formula & space group & case & theory & remark & result & experiment \\
\hline
Tl2Sc2SSe3 & P3m1, No. 156 & - & PET-OMAD-S (machine-learned potential) & - & Voigt–Reuss–Hill shear modulus 25.90 GPa; Young's modulus (Voigt–Reuss–Hill average) 65.96 GPa; c11 79.31 GPa; c12 29.29 GPa; c13 32.16 GPa; c33 92.06 GPa & - \\
AuNi2MnN & P4/mmm, No. 123 & - & r2SCAN meta-GGA & - & net magnetic moment μ 0.8 μB/atom & - \\
HgCa2F6 & Immm, No. 71 & - & r2SCAN meta-GGA & - & longest F bond length in the first coordination shell 2.820 angstrom & - \\
Ni6ZrHf2Mg3 & Immm, No. 71 & - & r2SCAN+rVV10 & - & N(E) within ~0.4 eV of E_F 0.670 states/eV per atom; mixing energy relative to MgZrNi2 and MgHfNi2 in the Fm-3m structure 0.588 meV atom⁻¹ & - \\
Cu3Ni & Pmmm, No. 47 & - & DFT (PBEsol) & without LO-TO splitting & top zone-centre optical mode 275 cm^-1 & - \\
ZnGeSe3 & R-3, No. 148 & - & r2SCAN+D3(BJ) & - & E_f -0.3 eV atom⁻¹ & - \\
Hg2Cd2Mg2TeS5 & C2, No. 5 & - & r2SCAN meta-GGA & - & calculated energy band gap 1.1 eV & - \\
ZnMg3SeTe3 & R3m, No. 160 & - & DFT-LDA & - & CBM effective mass 0.13 m_e & - \\
MnNb8 & I4/mmm, No. 139 & - & rev-vdW-DF2 & - & N(E) within ~0.2 eV of E_F 1.186 states/eV per atom & - \\
AgPN2 & I-42d, No. 122 & - & DFT-LDA & without LO-TO splitting & top zone-centre optical mode 1074 cm^-1 & - \\
Al2InY4N7 & R3m, No. 160 & - & r2SCAN meta-GGA & - & volumetric mass density 5.896 g/cc; average nearest-neighbor distance 2.296 angstrom; a 3.308 angstrom; c-axis length 55.48 angstrom; Y-site bond length averaged over the 6 nearest neighbours 2.380 angstrom & - \\
ZnMgSe2 & I-42d, No. 122 & - & evGW0@r2SCAN & - & calculated energy band gap 3.7 eV & - \\
WTa2B4 & Immm, No. 71 & - & DFT (PBEsol) & - & incompressibility 320 GPa & - \\
MoNi4 & I4/m & - & r2SCAN meta-GGA & - & a 5.671 angstrom; c-axis length 3.521 angstrom; volumetric mass density 9.698 g/cc; average nearest-neighbor distance 2.507 angstrom & a = 5.73, c = 3.57 Å (D1a) \\
Ba2MgSe3 & Immm & - & r2SCAN meta-GGA & - & calculated direct band gap 2.483 eV & - \\
AlGaPSb & P-4m2, No. 115 & external pressure of 4.5 GPa & MN15 & - & calculated direct band gap 2.251 eV & - \\